Calculated properties

According to PBEsol, V6Mo3ZnSn2 [No. 71] (in the unit cell of V6Mo3Al2Zn) (remark: without LO-TO splitting) has a top zone-centre optical mode of 302 cm^-1.